ZrO2, polar orthorhombic phase (Pca21), film orientation (111), biaxial strain -3%, switching mode uniform, path via tetragonal; HSE06 on r2SCAN+rVV10 geometries (remark: not checked against measurements; the path passes a structure below both polar states; the tetragonal structure is distorted); energy barrier to polarisation reversal, ΔE_b: 15.4 meV per formula unit
gaseous RuH2Cl⁺, quintet, rearranged, cation of: chlorodihydridoruthenium; ωB97M-V//ωB97X-D3(BJ) (remark: a ground state's spin is unsure); E(triplet) − E(quintet): 0.12 eV
cubic scandium trialuminide (space group Pm-3m), rhodium diffusion via vacancies, on the Al sublattice, in a pair with one Al vacancy; optB86b-vdW on r2SCAN geometries (remark: not checked against measurements; activation energies built on it missed their lab check); barrier to long-range 3D migration: 1.57 eV; peak energy of the highest impurity–vacancy exchange step, measured from the most strongly bound impurity–vacancy pair: 1.57 eV
hydroxylated (0001) surface of α-Al2O3 at a bridging OH coverage of 15.3 nm⁻², band of the O-H stretch of OH bonded to two Al (the lower in wavenumber of 2 such; one mode per cell) at the reacting site before the step O-H* + SiH3(NSi2H6) → O-SiH3* + disilazane, cell area 1.4 nm²; r2SCAN+rVV10; d_avg of the bonds involved in the stretching mode: 0.961 Å; Cartesian IFC between the bonded atoms in the bond direction: 49.2 eV/Å²
3C-silicon carbide, substitutional magnesium on the silicon site (Mg_Si), ground-state configuration in each charge state; DFT-HSE06 (remark: not checked against measurements); lowest eigenvalue of the elastic dipole tensor in charge state 0 (positive for lattice expansion): 8.7 eV; intermediate eigenvalue of the elastic dipole tensor in charge state 0 (positive for lattice expansion): 9.2 eV; largest principal value of the elastic dipole tensor in charge state 0 (positive for lattice expansion): 14.9 eV
a single Ta adatom on monolayer 1T-HfS2, unreacted with the surface; DFT-PBEsol (remark: the same calculation in r2SCAN+rVV10 missed its lab check); adatom adsorption energy vs. free atom, sign chosen so that positive means bound: 6.35 eV
isolated neutral O–Hf diatomic system, lowest-energy electronic state found; scalar-relativistic r2SCAN; energy separation of the two lowest-lying electronic configurations found at an internuclear distance of 0.4 Å: 0.11 eV; energy separation of the two lowest-lying electronic configurations found at an internuclear distance of 0.5 Å: 0.31 eV; energy separation of the two lowest-lying electronic configurations found at an internuclear distance of 0.6 Å: 0.64 eV; energy separation of the two lowest-lying electronic configurations found at an internuclear distance of 0.7 Å: 0.80 eV; energy separation of the two lowest-lying electronic configurations found at an internuclear distance of 0.8 Å: 0.38 eV; energy separation of the two lowest-lying electronic configurations found at an internuclear distance of 0.9 Å: 0.60 eV
amorphous In-Ga-Zn oxide (In:Ga:Zn = 1:3:6), O atom (bonded to 2 Ga and 1 Zn; 3.04 Å from the defect) at an O vacancy (charge +2; the missing O was bonded to 1 Ga and 3 Zn; nearest metals Zn at 2.1 Å, Ga at 2.3 Å, Zn at 2.5 Å, Zn at 2.6 Å and Zn at 3.1 Å); DFT-r2SCAN (remark: such values missed their lab check; a learned potential made the glass; includes a lasting rearrangement of the glass); ¹⁷O quadrupole coupling C_Q (eQV_zz/h): 5.19 MHz; η (EFG): 0.77